DFT results

Task: estimate the r2SCAN+rVV10//rev-vdW-DF2 result for MoBr4(ads) → MoBr3(ads) + Br(ads) on Mo(110) at a Zn precoverage of 14.3 nm⁻² (supercell area of 1.12 nm²) (remark: the same calculation in rev-vdW-DF2 missed its lab check on clean surfaces' barriers).
Answer: barrier height from the adsorbed reactant to the transition state 0.85 eV and E_TS relative to the gas-phase reactant -2.30 eV

Q: What does RPBE//rev-vdW-DF2 give for the reaction SiBrCl2* → SiBrCl* + Cl* on Mo/Si-terminated tetragonal MoSi2(110)?
A: The barrier height from the adsorbed reactant to the transition state is 0.12 eV.

Q: What does rev-vdW-DF2 give for the reaction Ni(EtCp)2* → Ni(cyclo[C(CHCH3)CHCHCHCH])(EtCp)* + H* on Al-terminated Ni2Al3(10-11) (remark: this method missed its lab check)?
A: The barrier height from the adsorbed reactant to the transition state is 1.06 eV and the E_TS relative to the gas-phase reactant is -1.04 eV.

Q: What does optB88-vdW//rev-vdW-DF2 give for the reaction Ir(hfac)(CO)2* → Ir(CO)2* + hfac* on Ir(100) (hfac: hexafluoroacetylacetonate) (remark: the same calculation in rev-vdW-DF2 missed its lab check; the barrier may be too low, as DFT didn't follow the whole path; it probably has a faster way to split)?
A: The barrier height from the adsorbed reactant to the transition state is 0.92 eV and the E_TS relative to the gas-phase reactant is -2.56 eV.

Q: What does r2SCAN+rVV10//rev-vdW-DF2 give for the reaction AlI3* → AlI2* + I* on Al-terminated γ-TiAl(110) precovered with 4.4 N(CH3)2 per nm² (supercell area of 1.37 nm²) (remark: the same calculation in rev-vdW-DF2 missed its lab check on clean surfaces' barriers; the surface itself rearranges; the layer rearranges into a higher form than its reference, and a lower one may exist; the saddle has no imaginary mode on a rigid slab; the slab's lower magnetic state isn't used)?
A: The barrier height from the adsorbed reactant to the transition state is 1.02 eV.

Task: estimate the rev-vdW-DF2 result for the reaction SiBr2I2* → SiBr2I* + I* on Si-terminated ZrSi2(021) (axes c < a < b) (remark: this method missed its lab check).
Answer: barrier height from the adsorbed reactant to the transition state 0.00 eV and E_TS relative to the gas-phase reactant -0.87 eV

Q: What does r2SCAN+rVV10//rev-vdW-DF2 give for Ru(CH2CHCHCH2)(CO)3(a) → Ru(CH2CHCHCH2)(CO)2(a) + CO(a) on oxygen-precovered ruthenium (0001) at 10.1 O nm⁻² (supercell area of 1.59 nm²) (remark: the same calculation in rev-vdW-DF2 missed its lab check on clean surfaces' barriers; a ligand is bound by another atom than usual; the barrier may be too high, as the path starts above the reactants' lowest state; the saddle has no imaginary mode on a rigid slab)?
A: The barrier height from the adsorbed reactant to the transition state is 0.49 eV.

Q: What does r2SCAN+rVV10//rev-vdW-DF2 give for the elementary step RhH(PF3)4* → Rh(PF3)4* + H* on H-covered Rh(111) with 7.6 preadsorbed H atoms per nm² (supercell area of 1.57 nm²) (remark: the same calculation in rev-vdW-DF2 missed its lab check on clean surfaces' barriers; the slab's lower magnetic state isn't used)?
A: The barrier height from the adsorbed reactant to the transition state is 0.17 eV and the E_TS relative to the gas-phase reactant is -2.35 eV.

Q: What does r2SCAN+rVV10//rev-vdW-DF2 give for Al(C2H5)3Cl(ads) → Al(C2H5)3(ads) + Cl(ads) on Al/Cu-terminated θ-CuAl2(101) (remark: the same calculation in rev-vdW-DF2 missed its lab check; only an estimate, as no saddle converged)?
A: The barrier height from the adsorbed reactant to the transition state is 0.29 eV.

Task: estimate the rev-vdW-DF2 result for the bond scission of adsorbed Al(C2H5)Cl that gives AlCl* and C2H5* on the Al-terminated (100) surface of NiAl (remark: this method missed its lab check).
Answer: barrier height from the adsorbed reactant to the transition state 0.37 eV

Q: What does rev-vdW-DF2 give for the reaction Ti(N(CH3)2)2Cl2* → Ti(N(CH3)2)Cl2* + N(CH3)2* on Si-terminated C54-TiSi2(111) precovered with 17.6 Ti per nm² (1.36 nm² cell) (remark: this method missed its lab check on clean surfaces' barriers; the program warned about an electronic state; an adsorbed state may be short-lived; it may split as it lands)?
A: The barrier height from the adsorbed reactant to the transition state is 0.23 eV.

Task: estimate the r2SCAN+rVV10//rev-vdW-DF2 result for Cl loss from SiH3Cl* to give SiH3* and Cl* on the Si-terminated (10-12) facet of NbSi2 already carrying 13.7 Si adatoms per nm² (supercell area of 1.53 nm²) (remark: the same calculation in rev-vdW-DF2 missed its lab check on clean surfaces' barriers; the layer has a lower arrangement that the search missed).
Answer: barrier height from the adsorbed reactant to the transition state 0.68 eV and E_TS relative to the gas-phase reactant 0.30 eV

Q: What does RPBE//rev-vdW-DF2 give for the elementary step Ta(CH3O)(NH2)* → Ta(CH3O)(NH)* + H* on the N-terminated (10-11) surface of ε-phase TaN (remark: the barrier may be too low, as DFT didn't follow the whole path)?
A: The barrier height from the adsorbed reactant to the transition state is 1.05 eV.

Q: What does r2SCAN+rVV10//rev-vdW-DF2 give for the reaction SiHCl3* → SiHCl2* + Cl* on Co/Si-terminated CoSi(100) precovered with 1.9 (Cp) per nm² (1.56 nm² cell) (remark: the same calculation in rev-vdW-DF2 missed its lab check on clean surfaces' barriers; DFT didn't follow the whole path; the slab's lower magnetic state isn't used)?
A: The barrier height from the adsorbed reactant to the transition state is 0.30 eV and the transition-state energy relative to the separately adsorbed products is 1.80 eV.

Q: What does rev-vdW-DF2 give for the reaction SiCl3N(C(CH3)(NCH(CH3)2))(CH(CH3)2)* → iPr-amd* + SiCl3* on Ni/Si-terminated NiSi(010) (axes b < a < c) (iPr-amd: N,N'-diisopropylacetamidinate) (remark: this method missed its lab check; a lower, chelated state may have been missed; the path may rise further; only an estimate, as no saddle converged)?
A: The barrier height from the adsorbed reactant to the transition state is 1.00 eV.

Q: What does r2SCAN+rVV10//rev-vdW-DF2 give for adsorbed P(CH3)3 splitting into adsorbed P(CH3)2 and CH3 on the η2-CuAl(001) slab (Al/Cu-terminated, axes b < c < a) (remark: the same calculation in rev-vdW-DF2 missed its lab check)?
A: The barrier height from the adsorbed reactant to the transition state is 1.98 eV and the E_TS relative to the gas-phase reactant is 0.46 eV.